Computed values

crystal  symmetry  case  method  remark  result
isolated Ru adatom on 1 ML pseudomorphic Au/Ru(0001)  -  -  transition-state theory on r²SCAN+rVV10  not checked against measurements; the added element's arrangement is assumed; only a scale, as the barrier is under 3 kT  surface-diffusion hop rate per path, lowest-barrier direction, 25 °C 4.5e+11 s⁻¹; surface-diffusion hop rate per path, lowest-barrier direction, 100 °C 6.3e+11 s⁻¹; surface-diffusion hop rate per path, lowest-barrier direction, 250 °C 9.2e+11 s⁻¹; surface-diffusion hop rate per path, lowest-barrier direction, 400 °C 1.1e+12 s⁻¹
CH2C(CH2)NH_ad → CH2C(CH2)N_ad + H_ad on δ-Ni2Si (100) (Ni-terminated, axes b < a < c)  -  -  rev-vdW-DF2  -  stretched N-H bond length in the TS geometry (bond breaking) 1.52 Å; ν‡ (magnitude of the imaginary frequency, fixed slab) 1011 cm^-1; net adsorbate charge at the transition state from Bader analysis -0.99 e; change in forward activation energy on including zero-point energy -0.17 eV
organosilicate glass (SiCOH) with 25% of the bridging O atoms replaced by CH2 (Si32C16O48H32 supercell)  -  reaction Si-C + H2 → Si-H + H-C of one molecule with one Si-C bond, for one representative 1.86 Å Si–C bond, attacked Si coordinated by 2 O and 2 C, leaving C by 2 H and 2 Si, at 107°, 110° and 115° to the breaking bond  PBE0-D3(BJ) on r²SCAN+rVV10 geometries  not checked against measurements; the glass is a bond-switching model  ΔE(free molecule + empty glass → pre-reaction complex) -0.07 eV
Sc-doped polar orthorhombic (Pca2_1) Hf0.5Zr0.5O2 with Sc on 6.25% of cation sites, compensating vacancies on 1.56% and uncompensated vacancies on 1.56% of the O sites  -  zero stress, single Hf15Zr15Sc2O62 SQS, single domain, axis 1 ∥ long axis, axis 3 ∥ P (fluorite reference)  DFT-LDA  not checked against measurements  piezoelectric tensor component e33 -1.64 C/m2; piezoelectric tensor component e31 -1.01 C/m2; piezoelectric tensor component e32 -1.43 C/m2; piezoelectric tensor component e15 -0.13 C/m2; piezoelectric tensor component e24 0.67 C/m2
Si(001) 2×1 surface, H-terminated away from the reaction site, with one C atom immediately beneath the site  -  reaction Ge2H6(g) → GeH3* + GeH3* (dissociative adsorption) at the two atoms of one dimer (bare Si and bare Si), 2.36 nm² supercell  HSE06-D3(BJ)//r²SCAN+rVV10 with a ωB97M-V cluster correction  r2SCAN+rVV10 missed its lab check on barriers; a lower path may exist  activation barrier relative to the adsorbed state 0.77 eV; transition-state energy relative to the separated reactants 0.13 eV; reverse activation energy 2.96 eV; ΔE‡_overall, largest rise from any state to a subsequent one 0.77 eV
monoclinic hafnium dioxide  -  O-site P (P_O), charge -1, on the O site with 3 Hf at 2.04 to 2.14 Å, atom: O with 3 Hf at 2.07 to 2.16 Å and 1 O at 2.67 Å, 2.7 Å from the defect  HSE06 ΔSCF on r²SCAN geometries  such values missed their lab check  O 1s XPS chemical shift vs. the equivalent site in the defect-free crystal -0.65 eV; ΔEB(O 1s) relative to the perfect-crystal O site average -0.91 eV
amorphous oxide with a metal composition of In:Ga:Zn = 2:1:3  -  O atom (neighbours In at 2.00 Å (which has 6 O), In at 2.09 Å (5 O), In at 2.10 Å (6 O); 3.38 Å from the defect) at an O vacancy holding one H (charge +1; as H on metal; the missing O was bonded to 2 In and 2 Zn; nearest metals In at 1.9 Å, Zn at 1.9 Å, In at 2.4 Å, Zn at 2.4 Å and Zn at 3.7 Å)  LAK on r²SCAN geometries  such values missed their lab check; a learned potential made the glass  oxygen-17 quadrupolar coupling C_Q 4.54 MHz; quadrupole asymmetry parameter η 0.36
lone cobalt (Co) atom on free-standing pristine graphene, lattice stretched 6% in both in-plane directions  -  -  rev-vdW-DF2 on r²SCAN+rVV10 geometries  not checked against measurements  barrier to cross the sheet from its landing position 2.56 eV
Al(N(CH3)2)2Cl on Al/Sc-terminated Al3Sc(111)  -  -  detailed balance with unit sticking on r²SCAN+rVV10//rev-vdW-DF2  the same calculation in rev-vdW-DF2 missed its lab check on binding energies  log10 of the thermal desorption rate constant k_des in s⁻¹ at 200 °C -3.7; log10 of the thermal desorption rate constant k_des in s⁻¹ at 300 °C 0.3; log10 of the thermal desorption rate constant k_des in s⁻¹ at 400 °C 3.1
W_Cu substitution at the (101)[010] STGB in θ-CuAl2  -  with 4.34 solute atoms per square nanometre  LAK + Landauer transport  the same calculation in r2SCAN missed its lab check on pure metals' clean boundaries; a lower structure of the clean boundary exists; the solute changed the boundary's structure; may not be converged  ΔRA relative to the clean boundary 1.84 fΩ m²; RA 2.51 fΩ m²; mean reflection coefficient for electrons 70.6 %; Landauer conductance per unit cross-sectional area 0.2810 ×10¹⁵ S/m²
non-crystalline TiO2 with 4.1 surface OH groups per square nanometer  -  tetrakis(dimethylamido)molybdenum adsorbed, 1.46 nm² supercell, gas pressure 10 Pa  transition-state theory on optB88-vdW//r²SCAN+rVV10  not checked against measurements; an electron probably moves on adsorption; one patch of a glass that a learned potential made  base-10 logarithm of the equilibrium fractional coverage of the intact adsorbate at 250 °C, without reactions 0.0
Rh(111) with 1.0×10¹⁴ Cl/cm² on its terrace  -  etch step *Rh + *Cl → RhCl(g) (the Rh is an adatom, and takes Cl from the terrace), 0.99 nm² supercell  RPBE//r²SCAN+rVV10  not checked against measurements; its electronic state is in doubt; r2SCAN+rVV10's magnetism here may be an artefact; the open-shell product is less sure  largest cumulative energy rise from any state to a later one on the reaction and desorption pathway 3.08 eV
Si(100)-(2×1):Cl with one Cl per dimer atom versus amorphous HfO2 with 6.7 OH nm⁻²  -  initial uptake of MoO2Cl2 after the inhibitor butanethiol (100 Pa; a full layer wherever it stays), precursor pressure at the surface 10 Pa  transition-state theory on rev-vdW-DF2//r²SCAN+rVV10 (no better than guessing on published processes)  this method missed its lab check on sticking probabilities; first steps on ideal surfaces, not a film's selectivity; one patch of a glass that a learned potential made; the limits are for a further step that takes 1 s or no time; this approach missed its lab check on selectivity  lower bound of the common logarithm of the Cl-terminated Si to HfO2 uptake-rate ratio at T = 250 °C -14.3; upper limit of log10 selectivity (ratio of uptake rates) for Cl-terminated Si over HfO2 at 250 °C -3.4
tetragonal SrTiO3  I4/mcm  vacancy of Ti, charge -4, atom: Sr with 12 O at 2.57 to 2.98 Å, 3.2 Å from the defect  PBEsol ΔSCF on r²SCAN geometries  such values missed their lab check, which had only other elements  Sr 3d BE shift vs. pristine crystal 0.07 eV
Si-Si bond cleavage in Si(SiH3)2(OH)-SiH3 (a cluster model of silicon) by H3PO4 in aqueous solution  -  3 additional explicit water molecules, 1 M etchant, direct pathway without adduct formation  ωB97M-V/SMD//B3LYP-D4  this method missed its lab check  relative electronic energy of the pre-reactive complex (separated reactants set to zero) -41.1 kJ/mol; electronic energy of the transition state relative to the separated reactants (Si-O forms, Si-Si breaks and H transfer) 52.9 kJ/mol; electronic energy of the post-reactive complex measured from the reactants at infinite separation -131.3 kJ/mol
zircon-type hafnium orthosilicate  -  interstitial F (F_i), Δμi = 0 for all elements, relative to the elemental phases  rev-vdW-DF2 with HSE06 band edges  a lower state may be missing; not checked against measurements  formation energy for EF in the middle of the band gap -0.35 eV; most stable charge state with the Fermi level at midgap -1 e